Calculated properties

ordered SnS0.5Se0.5 [Amm2], at 1 GPa / rVV10 / longest Sn–neighbour distance in the first coordination sphere 3.001 Å / volume change -2.698 %
GeSi4C4Sn [Imm2], +3% biaxial strain in the (001) plane / GGA-PBEsol / longest Sn–neighbour distance in the first coordination sphere 2.170 Å / strain along the (001) plane normal -2.820 %